{"compound": "0.25 ML O(hcp)/Ru(0001)-(2×2)", "system": "C atom (bonded to 3 H and Al, and to Ru of the surface) of intact adsorbed AlMe3, at a coverage of 0.99/nm²", "method": "r²SCAN+rVV10", "remark": "partly dissociated, with a bond stretched by over 18%; at best metastable, as a reacted form is lower", "d_min(C–H) [Å]": 1.09, "longest C–H bond length [Å]": 1.11, "r(C-Al) [Å]": 2.14, "adsorbate–substrate bond distance d(C–Ru) [Å]": 2.29, "vertical distance above the highest heavy atom of the adsorbate-free surface [Å]": 1.1}
{"compound": "amorphous InGaZnO4 surface at a coverage of 6.9 OH per nm²", "system": "surface O atom (bonded to H and Ga, and to Ta of the adsorbate; 0.3 Å below the adsorbate-free surface's top heavy atom) beside the adsorbed product of the step O-TaCl4* + H2O → O-TaCl3(OH)* + HCl (earlier: TaCl5 binds at O-H and loses Cl as HCl), at a coverage of 0.86/nm²", "method": "PBEsol ΔSCF on r²SCAN+rVV10 geometries", "remark": "its lab check passed, but had no case like this; one small patch, and a learned potential made the glass; the surface is metastable, as it has a lower form; the product may have lower forms", "E_B(O 1s) (adsorbate-free surface E_vac = 0, calibrated to one experimental line) [eV]": 537.54, "O 1s relative binding energy (substrate line set to zero) [eV]": 2.89}
{"compound": "a-SiO2 with a surface OH coverage of 4.1 per nm²", "system": "reaction O-H* + RuCp2 → O-Ru(C5H5)* + CpH (RuCp2 = bis(cyclopentadienyl)ruthenium) at a full inhibitor layer of bis(dimethylamino)dimethylsilane (bound by SiMe2(NMe2)2 + H* → SiC4H12N* + C2H7N; 2.1 per nm²), 1.45 nm² slab cell, gas phase at 10 Pa", "method": "transition-state theory on rev-vdW-DF2//r²SCAN+rVV10", "remark": "not checked against measurements; one patch of a glass that a learned potential made; the separated products may be too high; the slab has a lower form; with estimated vibrations", "Arrhenius desorption energy E_des of the gaseous product, T = 250 °C [eV]": 0.99, "log10 of the rate coefficient for desorption of the gaseous product in s⁻¹ at 250 °C": 8.4}
{"compound": "an isolated pair of neutral Nb and Ru atoms", "system": "lowest electronic state found, spin-unrestricted", "method": "scalar-relativistic r²SCAN", "total spin squared ⟨S²⟩ at an interatomic distance of 0.7 Å": 3.76, "total spin squared ⟨S²⟩ at an interatomic distance of 0.8 Å": 0.77, "total spin squared ⟨S²⟩ at an interatomic distance of 0.9 Å": 0.77, "total spin squared ⟨S²⟩ at an interatomic distance of 1 Å": 0.77, "total spin squared ⟨S²⟩ at an interatomic distance of 1.1 Å": 0.80, "total spin squared ⟨S²⟩ at an interatomic distance of 1.2 Å": 0.94}
{"compound": "Mo(110) (clean surface)", "system": "H2O adsorbed on a full inhibitor layer of ethanol (bound by EtOH → C2H5O* + ½ H2; 5.9 per nm²), 1.54 nm² slab cell, gas phase at 10 Pa", "method": "transition-state theory on optB88-vdW//r²SCAN+rVV10", "remark": "r2SCAN+rVV10 missed its lab check on layers' densities and losses; includes a rearrangement of the surface; the reference surface relaxed to a lower form", "log₁₀ of the equilibrium fractional surface coverage of the undissociated molecule at 250 °C, reactions excluded": -7.8}
{"compound": "bare a-HfO2 slab", "system": "etch step CHF3(g) → CF2 (near the surface, with no covalent bond to it) + F (on 1 Hf) + H (on 1 O) (CHF3 breaking its C-F bond), surface unit cell of 1.19 nm²", "method": "HSE06-D3(BJ)//r²SCAN+rVV10", "remark": "not checked against measurements; one patch of a glass that a learned potential made", "reaction barrier with respect to the adsorbed reactant [eV]": 0.64, "transition-state energy relative to the separated reactants [eV]": -0.12, "reverse activation energy [eV]": 0.35}
{"compound": "first intermediate in the aqueous cleavage of the Si-O bond of Si(OSiH3)2(NH2)-OSiH3 (a cluster model of silicon oxynitride) by HF2⁻", "system": "3 further explicit waters, etchant at 1 mol/L, associative path; at this point: adduct", "method": "ωB97M-V/SMD//B3LYP-D4", "Si-O Wiberg bond order (bond to the leaving group)": 0.67, "net atomic charge of the silicon centre from intrinsic atomic orbitals [e]": 1.88, "partial charge on the leaving oxygen from intrinsic atomic orbital analysis [e]": -1.01, "Si-F WBO (newly formed bond)": 0.47}
{"compound": "surface-fluorinated β-Ga2O3(010), 11.6 F nm⁻²", "system": "ligand transfer F* + SiHCl(CH3)2 → H* + SiFCl(CH3)2, which hands H to a top Ga atom (originally bonded to 3 F and 2 O), surface unit cell of 1.37 nm²", "method": "ωB97M-V//r²SCAN+rVV10", "remark": "r2SCAN+rVV10 missed its lab check on barriers; the surface is metastable, as it has a lower form", "reaction barrier with respect to the adsorbed reactant [eV]": 0.54, "transition-state energy relative to the separated reactants [eV]": -0.42, "reverse barrier from the adsorbed products [eV]": 1.07, "max_(i<j) (E_j − E_i) along the reaction path, including desorption [eV]": 0.98}
{"compound": "a-InZnO (In:Zn = 1:2)", "system": "In atom (neighbours O at 2.07, 2.08, 2.13 and 2.23 Å; nearest metal In at 2.86 Å; 4.76 Å from the defect) at an O vacancy (charge +1; the missing O was bonded to 2 In and 2 Zn; nearest metals Zn at 2.1 Å, Zn at 2.2 Å, In at 2.3 Å, In at 2.6 Å and Zn at 3.3 Å)", "method": "HSE06 on r²SCAN geometries", "remark": "a learned potential made the glass; it may ionize in a larger cell; this form is never the stable one in HSE06", "integrated s spin density within the atom's PAW sphere [electrons]": 0.065, "n_p↑ − n_p↓ within the atomic PAW sphere [electrons]": 0.046, "atomic d spin population ρ_d within the PAW radius [electrons]": 0.014}
{"compound": "aqueous cleavage of the Si-O bond of Si(C3H7)(OH)2-OSiH3 (a cluster model of a low-k film or a silane's monolayer) by acid hydrolysis with H3O⁺", "system": "microsolvated by 3 extra waters, 1 mol/L etchant, associative route", "method": "PBE0-D3(BJ)/SMD//B3LYP-D4", "remark": "this method missed its lab check; probably too high, as the hydronium must stay beside the bond", "ΔG_RC relative to isolated reactants (T = 25 °C) [kJ/mol]": 24.7, "free energy of the adduct intermediate relative to the isolated reactants at 25 °C [kJ/mol]": 90.7, "relative Gibbs energy of TS2 (Si-O cleavage and H transfer, 25 °C, separated reactants = 0) [kJ/mol]": 89.3, "ΔG(separated reactants → product complex) at 25 °C [kJ/mol]": 44.3}
{"compound": "In-Ga-Zn oxide (amorphous, 3:1:2 metal atomic ratio)", "system": "Zn atom (bonded to 4 O; to 5 O without the defect; 2.66 Å from the defect) at an O vacancy holding one H (charge -1; as H on metal; the missing O was bonded to 2 In and 2 Zn; nearest metals In at 1.3 Å, In at 1.7 Å, In at 2.8 Å, Zn at 3.8 Å and Ga at 3.8 Å)", "method": "r²SCAN", "remark": "such values missed their lab check; a learned potential made the glass; metals trap two of the electrons, and in HSE06 such forms are almost never as stable as charge +1", "⁶⁷Zn NMR quadrupolar coupling parameter C_Q [MHz]": -14.5, "η_Q": 0.26}
{"compound": "gas-phase dissociative ionization e⁻ + ZrCpBr3 → ZrCpBr2 + Br⁺ + 2 e⁻", "method": "r²SCAN-D4//ωB97X-D3(BJ)", "remark": "not checked against measurements", "thermodynamic threshold energy at 0 K [eV]": 15.89}
{"compound": "reaction CH2CH* + O* → CH2C* + OH* on the W(110) surface", "method": "r²SCAN+rVV10//rev-vdW-DF2", "remark": "the same calculation in rev-vdW-DF2 missed its lab check", "activation energy relative to the separately adsorbed reactants [eV]": 1.74}
{"compound": "C15 LuNi2", "system": "at the r2SCAN equilibrium geometry", "method": "r²SCAN + spin-orbit coupling + Boltzmann transport with a constant mean free path", "remark": "not checked against measurements", "transverse Lorentz-force magnetoresistance Δρ/ρ (mean over three axes, B × MFP = 100 T nm) [%]": 1.7, "transverse Lorentz-force magnetoresistance Δρ/ρ (mean over three axes, B × MFP = 1000 T nm) [%]": 60, "orbital contribution to the longitudinal magnetoresistance at Bλ = 100 T nm, averaged over x, y and z [%]": 0.92, "orbital contribution to the longitudinal magnetoresistance at Bλ = 1000 T nm, averaged over x, y and z [%]": 21}
{"compound": "gaseous BEt2", "system": "name: diethylboron", "method": "ωB97M-V//ωB97X-D3(BJ)", "contribution of boron 2p atomic orbitals to the molecular orbital that loses an electron on vertical ionization [%]": 57, "contribution of boron 2s atomic orbitals to the molecular orbital that loses an electron on vertical ionization [%]": 14, "contribution of hydrogen 1s atomic orbitals to the molecular orbital that loses an electron on vertical ionization [%]": 13, "contribution of carbon 2p atomic orbitals to the molecular orbital that loses an electron on vertical ionization [%]": 5, "fraction of the vertically ionized orbital outside the occupied free-atom shells [%]": 8, "RMS radius of the orbital vacated by vertical ionization [Å]": 1.6}
{"compound": "the gas-phase dissociative ionization e⁻ + BH(NH2) → BH + NH2⁺ + 2 e⁻", "method": "ωB97M-V//ωB97X-D3(BJ)", "remark": "not checked against measurements", "thermodynamic threshold energy at 0 K [eV]": 16.11}
{"compound": "dissociation of adsorbed CH3C(N)N into adsorbed CH3CN and N on the Al/Co-terminated CoAl(110) surface", "method": "RPBE//rev-vdW-DF2", "barrier height from the adsorbed reactant to the transition state [eV]": 1.25}
{"compound": "gas-phase dissociative ionization e⁻ + P(vinyl)2 → P(vinyl)⁺ (rearranged) + C2H3 + 2 e⁻", "method": "B2GP-PLYP-D3(BJ)//ωB97X-D3(BJ)", "remark": "not checked against measurements", "thermodynamic threshold energy at 0 K [eV]": 11.83}
{"compound": "reaction H2* → 2 H* on Si-terminated C54-TiSi2(111) precovered with 8.8 Si per nm²", "system": "1.36 nm² surface supercell", "method": "harmonic transition-state theory on optB88-vdW//rev-vdW-DF2", "remark": "the same calculation in rev-vdW-DF2 missed its lab check on clean surfaces' barriers; DFT didn't follow the whole path", "decadic logarithm of the forward rate coefficient in s⁻¹ at 200 °C": 0.8, "decadic logarithm of the forward rate coefficient in s⁻¹ at 300 °C": 2.3, "decadic logarithm of the forward rate coefficient in s⁻¹ at 400 °C": 3.5, "base-10 logarithm of the per-site reverse rate constant in s⁻¹ at 300 °C and unit coverages": 3.0, "log10 of the reaction probability per gas-surface collision at 300 °C": -8.9}
{"compound": "interstitial O in amorphous In-Ga-Zn oxide (In:Ga:Zn = 2:1:2)", "system": "charge -2, as an oxide ion, with O bonded to Ga at 2.02 Å, Zn at 2.12 Å, In at 2.14 Å, In at 2.29 Å", "method": "r²SCAN", "remark": "a learned potential made the glass", "ω_max of the defect (harmonic, host fixed) [cm⁻¹]": 518, "q_Bader of that O [e]": -1.31}
{"compound": "the reaction SiH2Br* → SiH2* + Br* on Si-terminated NbSi2(10-12)", "method": "rev-vdW-DF2", "remark": "this method missed its lab check; no saddle, as the path falls straight to the products", "forward barrier on the proposed reaction coordinate, measured from the adsorbed reactant [eV]": 0.17}
{"compound": "the reaction Rh(hfac)(CO)2* + O* → Rh(CO)2* + CF3C(O)2CHC(CF3)O* on Rh(211)", "system": "hfac: hexafluoroacetylacetonate", "method": "RPBE//rev-vdW-DF2", "remark": "this method puts whole depositions too far uphill", "reaction energy at infinite separation of the adsorbed species [eV]": 0.99}
{"compound": "Re single atom on defective free-standing 1H-MoS2 monolayer with a four-atom vacancy (1 Mo + 3 neighbouring S) cut from the upper side", "method": "rev-vdW-DF2 on r²SCAN+rVV10 geometries", "remark": "the same calculation in r2SCAN+rVV10 missed its lab check; a second code binds it more weakly", "binding energy at the most stable site, relative to the free atom (positive = bound) [eV]": 8.47}
{"compound": "β-Si3N4(0001) surface with 6.0 NH2/nm² and 6.0 NH/nm²", "system": "reaction N-SiH2I* + H → N-SiHI* + H2 (hydrogen abstraction by a radical; following N-H* + SiH2I2 → N-SiH2I* + HI; the grafted Si is bonded to one NH of the surface), 1.50 nm² surface cell", "method": "rev-vdW-DF2//r²SCAN+rVV10", "remark": "not checked against measurements; no other adsorption site was searched", "binding energy of the reactant to the surface (negative if bound) [eV]": -0.11}
{"compound": "CH2CCH(ad) → CH2CC(ad) + H(ad) on β-Mo2N(001) (Mo/N-terminated)", "method": "harmonic transition-state theory on RPBE//rev-vdW-DF2", "remark": "the program warned about an electronic state", "decadic logarithm of the forward rate coefficient in s⁻¹ at 200 °C": 10.8, "decadic logarithm of the forward rate coefficient in s⁻¹ at 300 °C": 11.2, "decadic logarithm of the forward rate coefficient in s⁻¹ at 400 °C": 11.5, "base-10 logarithm of the per-site reverse rate constant in s⁻¹ at 300 °C and unit coverages": 8.8}
{"compound": "H3O⁺-mediated acid hydrolysis of SiH3-Cl at the silicon–chlorine bond in aqueous media", "system": "microsolvated by 3 extra waters, 1 mol/L etchant, associative route", "method": "ωB97M-V/C-PCM//B3LYP-D4", "remark": "this method missed its lab check; the change with temperature is unreliable; probably too high, as the hydronium must stay beside the bond", "base-10 logarithm of the per-bond Eyring rate in s⁻¹ at 80 °C and an etchant concentration of 1 mol L⁻¹": 0.4, "base-10 logarithm of the per-bond Eyring rate in s⁻¹ at 160 °C and an etchant concentration of 1 mol L⁻¹": 1.1}
{"compound": "gaseous TaCl3", "system": "name: tantalum trichloride", "method": "PBE0-D3(BJ)//ωB97X-D3(BJ)", "remark": "not checked against measurements; a ground state's spin is unsure", "IE_v [eV]": 7.65, "ionization energy (adiabatic) [eV]": 7.52, "vertical first electron affinity [eV]": 1.10, "adiabatic electron affinity (EA_a) [eV]": 1.42, "VDE (anion) [eV]": 1.82}
{"compound": "SiC", "space_group": "P63mc", "system": "basal 30° Shockley partial, 4H polytype, Burgers vector 1/3⟨1-100⟩, line along ⟨11-20⟩, glide plane (0001), core structure: shuffle set, without the glide set's core column, dipole array with cores 17 Å apart", "method": "r²SCAN", "remark": "the same calculation in HSE06 missed its lab check; the cell has little or no gap, so it may not be converged; bands overlap or are partly filled", "energy of the highest occupied state above the bulk valence band maximum, taken over both cores, for a bulk band gap of 2.61 eV [eV]": 0.93, "LUMO energy above the bulk valence-band edge, both cores considered, with a bulk bandgap of 2.61 eV [eV]": 1.24}
{"compound": "amorphous In-Ga-Zn oxide (In:Ga:Zn = 5:1:3)", "system": "In atom (bonded to 5 O; to 6 O without the defect; 2.50 Å from the defect) at an O vacancy holding one H (charge +1; as H on metal; the missing O was bonded to 3 In and 1 Zn; nearest metals Zn at 1.8 Å, In at 2.2 Å, In at 2.3 Å, In at 2.5 Å and In at 3.6 Å)", "method": "LAK on r²SCAN geometries", "remark": "such values missed their lab check, which had only other elements; a learned potential made the glass", "¹¹⁵In NMR quadrupolar coupling parameter C_Q [MHz]": 179}
{"compound": "In adatom on a freestanding 1T-phase SnS2 monolayer", "method": "r²SCAN+rVV10", "q at E_F = E_VBM + E_g/2 [e]": 1}
{"compound": "bare Si(100) p(2×2) surface with tilted dimers", "system": "B atom (bonded to 3 C, and to Si of the surface) of intact adsorbed BMe3, at a coverage of 0.85/nm²", "method": "r²SCAN ΔSCF on r²SCAN+rVV10 geometries", "remark": "not checked against measurements; at best metastable, as a reacted form is lower", "core-level B 1s binding-energy shift (relative to B bonded to 3 C in gaseous BMe3) [eV]": -3.86, "initial-state part of the B 1s shift (relative to B bonded to 3 C in gaseous BMe3) [eV]": -0.64, "final-state (screening) part of the B 1s shift (relative to B bonded to 3 C in gaseous BMe3) [eV]": -3.22}
{"compound": "Ta2NiS5", "space_group": "Cmcm", "system": "r2SCAN structure, axes a < b < c", "method": "PBEsol + Boltzmann transport with a constant relaxation time", "remark": "the same calculation in r2SCAN missed its lab check on Hall coefficients for a constant mean free path; without dispersion, so weakly bound layers or chains may lie too far apart; it has a gap, or nearly one, in some functional, so may be no metal; the mean Hall coefficient's sign depends on the scattering that is assumed; so anisotropic that a polycrystal's value can lie far from the mean; numerically unsure, as it hardly conducts in one direction", "ordinary Hall effect (OHE) coefficient in a weak a-axis magnetic field at 295 K (negative for electrons) [×10⁻¹⁰ m³/C]": 31.4, "low-field Hall coefficient R_0 for H ∥ b at T = 295 K [×10⁻¹⁰ m³/C]": 142, "ordinary weak-field Hall coefficient at 295 K with the field along the c axis (negative for electron-like carriers) [×10⁻¹⁰ m³/C]": -90.7, "295 K ordinary Hall coeff. (low field, avg. over directions, − for electrons, + for holes) [×10⁻¹⁰ m³/C]": 27.5}